First-principles data

Within DFT-HSE06, DyCl3 [C2/m] (remark: 4f levels left out) is found to have a theoretical energy gap of 6.0 eV. Within DFT-r2SCAN, the Li2CaGeO4 (001) surface [No. 121] (remark: may be polar) is found to have a surface energy σ of 2.1 J/m^2. Sc2MgN [No. 194] was studied in G₀W₀@r²SCAN, where its G0W0 quasiparticle lifetime of electrons 2 eV above the Fermi level equals 3.3 fs, its G₀W₀ IMFP for 2 eV electrons equals 0.8 nm, its G₀W₀ IMFP for 5 eV electrons equals 0.2 nm, its G0W0 quasiparticle lifetime of holes 2 eV below the Fermi level equals 2.4 fs and its hot-hole inelastic mean free path λh at 2 eV from one-shot GW equals 1.51 nm. O3-NaScO2 was studied in an optimally tuned hybrid, where its theoretical energy gap equals 6.9 eV. Within DFT-r2SCAN, Mg2GaPN4 [Pmn21] is found to have an ε∞ (r2SCAN) of 4.36. YTi2Fe9 [No. 166] was studied in DFT-r2SCAN, where its magnetic moment per atom equals 1.5 μB per atom. MoBr3 [No. 193] (temperature: 300) was studied in Boltzmann equation in the hybrid HSE06+D3, where its mean relative phonon linewidth at 300 K (BTE, HSE06) equals 3.66 % and its relative weight of the Wigner coherence term in κ_lat at 300 K (BTE with the HSE06 hybrid functional) equals 3.14 %. Cu2CdSiTe2Se2 [No. 5] (temperature: 300) was studied in DFT-r2SCAN, where its r2SCAN Boltzmann-transport lattice thermal conductivity κl along the best-conducting direction at 300 K equals 3.63 W/m·K, its mean κ_lat at 300 K with no phonon–isotope scattering (r2SCAN phonon BTE) equals 3.48 W/m·K, its 4-phonon to total scattering rate ratio for heat-carrying modes (phonon BTE, r2SCAN, 300 K) equals 14.5 %, its phonon mean free path at 50% cumulative lattice thermal conductivity at 300 K (BTE, r2SCAN) equals 132.7 nm, its lattice thermal conductivity κa at 300 K from r2SCAN BTE calculations equals 3.24 W/m·K and its κph(300 K) parallel to b from the Peierls–Boltzmann equation at the r²SCAN level equals 3.56 W/m·K.